Within DD-r2SCAN, Al on Hf's site in HfO2 (space group Pca21) (net spin 2 μB at charge +1 and 1 μB at charge 0) (remark: the same atoms are lower as another defect; from an extrapolated curve; such values missed their lab check) is found to have a relaxation energy in charge state +1, from the equilibrium geometry of charge state 0 of 1.23 eV and a S (q = +1, from the q = 0 geometry) of 37.